| Formula | Space group | System | Theory | Remark | Result |
|---|---|---|---|---|---|
| Ba7Zr(BO3)6 | R-3 | La_Ba defect, crystallographic site 3a located at 0, 0, 0 | r2SCAN with HSE06 band edges | further charges may be stable | emission width at 300 K (hole capture at charge 0) 0.75 eV |
| Sb2S1.875Se1.125 | Pnma | random alloy | DFT-HSE06 | - | computed band gap 1.7 eV |